Formula  Space group  Case  Method  Remark  Result  observed
cubic calcium titanium trioxide  -  -  DFT (PBEsol)  doubtful  hole mass (harmonic mean over directions) 1.116 m_e  -
W₂SSe₃  -  2D form  DFT (r2SCAN)  -  hole mass (harmonic mean over directions) 0.418 m_e  -
Hf₂ZrSiO₈  P2, no. 3  lattice fixed to that of Hf₂ZrTiO₈  DFT (PBE)  doubtful  hole mass (harmonic mean over directions) 4.056 m_e  -
ScZnInO₄  R3m, no. 160  -  DFT (PBEsol)  -  hole mass (harmonic mean over directions) 1.901 m_e  -
lead zirconate titanate 50/50  Amm2, no. 38  -  DFT (PBE)  doubtful  hole mass (harmonic mean over directions) 0.599 m_e  -
CsLi3S2  P-3m1  -2% biaxial strain in the (0001) plane  r2SCAN+SOC  -  hole mass (harmonic mean over directions) 2.554 m_e  -
sinoite (disilicon dinitride oxide)  -  -  DFT (PBEsol)  -  hole mass (harmonic mean over directions) 2.344 m_e  -
In₄GaP₅  Imm2, no. 44  [001] axis strained uniaxially by -2.4%  DFT (PBEsol)  -  hole mass (harmonic mean over directions) 0.143 m_e; energy relative to the unstrained cell 2.707 meV/atom; uniaxial stress, positive in tension -1.427 GPa  -
titanium(IV) oxide(B)  -  [010] axis strained uniaxially by +0.75%  vdW-DF-cx  doubtful  hole mass (harmonic mean over directions) 3.823 m_e  unstrained TiO2 (anatase, I41/amd): hole mass = 0.8 m_e
HfZrGe₂O₈  I4̄m2, no. 119  -  DFT (PBEsol)  -  hole mass (harmonic mean over directions) 2.330 m_e  -
CdSnMgO3  Pmm2  -  revTPSS  -  hole mass (harmonic mean over directions) 1.341 m_e  -
Cs2LiInCl6  P4/mmm  +1.6% biaxial strain in the (001) plane  DFT (r2SCAN)  -  hole mass (harmonic mean over directions) 1.905 m_e  -
CaGaGeH  P3m1, no. 156  -  WC  -  hole mass (harmonic mean over directions) 0.136 m_e  -
M'-lutetium orthotantalate  P2/c, no. 13  [010] axis strained uniaxially by +0.5%  LAK  -  hole mass (harmonic mean over directions) 2.141 m_e  -
Hf₃ZrO₈  Pm3̄m, no. 221  -  DFT (PBE)  -  hole mass (harmonic mean over directions) 0.727 m_e  -
Mo₄Se₇S  -  2D form, under an in-plane biaxial strain of -1%  DFT (PBEsol)  -  hole mass (harmonic mean over directions) 0.670 m_e; energy relative to the unstrained cell 3.325 meV/atom; mean in-plane stress, positive in tension -1.599 N/m  -
NaSb₂NbO₆  P4mm, no. 99  -  r2SCAN+rVV10  -  hole mass (harmonic mean over directions) 1.123 m_e  -
GaSc₂AlN₄  P2/m, no. 10  -  DFT (PBE)  -  hole mass (harmonic mean over directions) 0.561 m_e; shear modulus (Hill average) 119.5 GPa; Young's modulus (Hill average) 301.4 GPa; Poisson's ratio (Hill average) 0.261; longitudinal speed of sound in a polycrystal 8.708 km/s  -
Cs₂YAgF₆  Fm3̄m, no. 225  ε_biax = +3% in the (110) plane  DFT (r2SCAN)  doubtful  hole mass (harmonic mean over directions) 2.520 m_e  -
lead monotelluride  Cmcm, no. 63  -  DFT-LDA  doubtful  hole mass (harmonic mean over directions) 0.121 m_e  PbTe (halite, Fm-3m): hole mass = 0.14 m_e (density-of-states)
MgPb2S2Se  Imm2  -  GLLB-SC  -  hole mass (harmonic mean over directions) 0.365 m_e  -
Mg₃Ti₂O₇  Cmc2₁, no. 36  ε_biax = +2.4% in the (001) plane  PW91  -  hole mass (harmonic mean over directions) 1.097 m_e  -
K2SnBr6  Fm-3m  at 2 GPa  SCAN  doubtful  hole mass (harmonic mean over directions) 0.835 m_e  -
GeSiAs₂O  Cc, no. 9  -  DFT (PBEsol)  -  hole mass (harmonic mean over directions) 0.495 m_e  -